DFT results

formula & system & method & remark & result \\
\hline
the reaction CO* → C* + O* on Rh(111) precovered with 4.0 CHC per nm² & 1.01 nm² cell & optB88-vdW//rev-vdW-DF2 & the same calculation in rev-vdW-DF2 missed its lab check on clean surfaces' barriers; the surface itself rearranges; the barrier may be too high, as the path starts above the reactants' lowest state; the layer rearranges into a higher form than its reference, and a lower one may exist & activation barrier from the adsorbed reactant 3.58 eV \\
splitting of cyclo[CH(SiH3)CHCHCHCH]* into cyclopentadienyl* and SiH3* on CsCl-type RuSi(110) with mixed Ru/Si termination & - & RPBE//rev-vdW-DF2 & it probably has a faster way to split & activation barrier from the adsorbed reactant 0.90 eV; energy of the transition state relative to the gas-phase reactant 0.16 eV \\
B2* → 2 B* on Ir(211) & - & optB88-vdW//rev-vdW-DF2 & the same calculation in rev-vdW-DF2 missed its lab check; the saddle has no imaginary mode on a rigid slab; the barrier may be too low, as DFT didn't follow the whole path & activation barrier from the adsorbed reactant 0.30 eV \\
breakdown of MoO2(CH3)Br already adsorbed on molybdenum (110) into MoO2Br* and CH3* & - & rev-vdW-DF2 & this method missed its lab check & activation barrier from the adsorbed reactant 0.31 eV \\
the reaction Ru(EtCp)(dmpd)* → Ru(dmpd)* + (EtCp)* on Ru(0001) & dmpd: 2,4-dimethylpentadienyl & rev-vdW-DF2 & this method missed its lab check; an adsorbed state has a lower form, perhaps behind a barrier; a lower path, on which other bonds change too, may exist; DFT didn't follow the whole path; the saddle is mainly another motion than the bond's breaking & activation barrier from the adsorbed reactant 0.92 eV \\
reaction Al(CH3CH(CH2)CH3)2(EtCp)* → Al(CH3CH(CH2)CH3)(EtCp)* + CH3CH(CH2)CH3* on Al/Ni-terminated NiAl(110) & - & r2SCAN+rVV10//rev-vdW-DF2 & the same calculation in rev-vdW-DF2 missed its lab check & activation barrier from the adsorbed reactant 0.11 eV; energy of the transition state relative to the gas-phase reactant -1.18 eV \\
the reaction SiH2I2* → SiHI2* + H* on Si-terminated CoSi2(111) & - & rev-vdW-DF2 & this method missed its lab check; the saddle is mainly another motion than the bond's breaking & activation barrier from the adsorbed reactant 0.33 eV; energy of the transition state relative to the gas-phase reactant -0.20 eV \\
elementary step CH2NH2* → CH2* + NH2* on Si-terminated IrSi(011) (b < a < c setting) & - & optB88-vdW//rev-vdW-DF2 & the same calculation in rev-vdW-DF2 missed its lab check & activation barrier from the adsorbed reactant 0.65 eV \\
reaction H2* → 2 H* on Al/Sc-terminated Al3Sc(111) precovered with 13.8 Al per nm² & simulation cell of 1.16 nm² in the surface plane & r2SCAN+rVV10//rev-vdW-DF2 & the same calculation in rev-vdW-DF2 missed its lab check on clean surfaces' barriers; only an estimate, as no saddle converged & activation barrier from the adsorbed reactant 0.68 eV; reverse activation barrier from the separately adsorbed products 0.61 eV; energy of the transition state relative to the gas-phase reactant 0.65 eV \\
the reaction AlH2* → AlH* + H* on Al-terminated Al3Ti(110) & - & r2SCAN+rVV10//rev-vdW-DF2 & the same calculation in rev-vdW-DF2 missed its lab check & activation barrier from the adsorbed reactant 0.34 eV \\
the reaction H2O* → OH* + H* on Mo/Si-terminated tetragonal MoSi2(110) & - & r2SCAN+rVV10//rev-vdW-DF2 & the same calculation in rev-vdW-DF2 missed its lab check & activation barrier from the adsorbed reactant 1.10 eV; energy of the transition state relative to the gas-phase reactant 0.30 eV \\
breakdown of CHCN already adsorbed on tungsten (110) into CH* and CN* & - & optB88-vdW//rev-vdW-DF2 & the same calculation in rev-vdW-DF2 missed its lab check & activation barrier from the adsorbed reactant 0.33 eV \\
the reaction SiHI* → SiI* + H* on Si/Ti-terminated C54-TiSi2(131) (axes a < b < c) & - & optB88-vdW//rev-vdW-DF2 & the same calculation in rev-vdW-DF2 missed its lab check; the top lies below the separated reactants or products & activation barrier from the adsorbed reactant 0.39 eV \\
SiBr2I2(ads) → SiBrI2(ads) + Br(ads) on TiSi(210) (Si termination, b < c < a setting) & - & rev-vdW-DF2 & this method missed its lab check; an adsorbate has partly split; an earlier saddle may be higher; it probably has a faster way to split; the saddle is mainly another motion than the bond's breaking & activation barrier from the adsorbed reactant 0.13 eV \\
reaction cyclo[CH2CHCHCHCHCH]* → C6H6* + H* on N/Ti-terminated TiN(100) & - & RPBE//rev-vdW-DF2 & - & activation barrier from the adsorbed reactant 0.53 eV \\
reaction cyclo[CCHCHCHCHCHCHCH]* → CHCHCHCHCCHCHCH* on Al-terminated θ-CuAl2(001) & - & optB88-vdW//rev-vdW-DF2 & the same calculation in rev-vdW-DF2 missed its lab check; the surface itself rearranges & activation barrier from the adsorbed reactant 1.15 eV \\
the reaction Rh(acac)(CO)2* → Rh(CH3C(O)CC(CH3)O)(CO)2* + H* on Al/Rh-terminated RhAl(110) & acac: acetylacetonate & r2SCAN+rVV10//rev-vdW-DF2 & the same calculation in rev-vdW-DF2 missed its lab check; further bonds break past the saddle & activation barrier from the adsorbed reactant 0.48 eV; energy of the transition state relative to the gas-phase reactant -2.73 eV \\
elementary step B2_ads → 2 B_ads at the Al-terminated RuAl(100) surface & - & optB88-vdW//rev-vdW-DF2 & the same calculation in rev-vdW-DF2 missed its lab check; the saddle has no imaginary mode on a rigid slab; the top lies below the separated reactants or products & activation barrier from the adsorbed reactant 1.23 eV \\